the InAs/In₀.₆₈₇₅Al₀.₃₁₂₅As₀.₈₁₂₅Sb₀.₁₈₇₅ heterojunction, pseudomorphic on InAs(001) was studied in HSE06 + spin-orbit coupling, where its electron barrier from the first layer into the second equals 0.409 eV, its hole barrier from the first layer into the second equals -0.0450 eV, its calculated first layer's gap equals 0.300 eV and its calculated second layer's gap equals 0.664 eV.

Within r²SCAN+rVV10, Ag₂BaGeS₄(110) [I-42m] deposited on MoTe₂(0001) [P6₃/mmc] is found to have a work of separation of 0.412 J/m², a shortest distance across of 2.77 Å and an interface dipole of 0.327 eV.

Fe₅Ir₃ (P4/mmm) was studied in DFT-r2SCAN, where its density equals 13.62 g/cm³, its energy above competing phases equals 38 meV/atom, its cohesive energy equals 5.73 eV/atom and its states at Fermi level equals 0.44 per eV per atom.

LuNiAl (P-62m) was studied in DFT-r2SCAN, where its mass that the first step takes up as Al equals 10.4 %.

Within r²SCAN+rVV10, Ti₂AlC(0001) [P6₃/mmc] deposited on SiC(111)A [F-43m], fit 2 is found to have a shortest distance across of 2.20 Å.

P3121 Se(10-10) on Immm RbO(011) was studied in r²SCAN+rVV10 with HSE06 band edges, where its valence offset (film less substrate) equals -0.674 eV and its conduction offset (film less substrate) equals -2.60 eV.

the Ge(100) [Fd-3m]/MoS₂(0001) [R3m] heterojunction was studied in r²SCAN+rVV10 with HSE06 band edges, where its valence offset (film less substrate) equals 0.974 eV and its conduction offset (film less substrate) equals 0.234 eV.

Within r²SCAN+rVV10, Fm-3m TbAs(100) on F-43m GaAs(110) (remark: this method failed a lab check: work of separation) is found to have a work of separation of 0.552 J/m².

Within r²SCAN with HSE06 band edges, the La₃Ta–Al₂O₃ interface (remark: a learned potential made the glass; doubtful) is found to have a hole barrier of 4.93 eV.

Pnnm CaBr2(110) on P212121 GeF2(011) was studied in r²SCAN+rVV10, where its work of separation equals 0.387 J/m², its shortest distance across equals 2.22 Å and its interface dipole equals 0.499 eV.

Within r²SCAN+rVV10, PtGeSe(010) [Pca2₁] deposited on BaSnO₃(110) [Pm-3m], fit 4 is found to have a work of separation of 0.851 J/m², a shortest distance across of 2.17 Å and an interface dipole of 0.646 eV.

the NdNbO₄(010) [C2/c]/HfSe₃(101) [P2₁/m] heterojunction was studied in r²SCAN+rVV10 with HSE06 band edges (remark: 4f levels left out), where its valence offset (film less substrate) equals -3.34 eV and its conduction offset (film less substrate) equals 1.02 eV.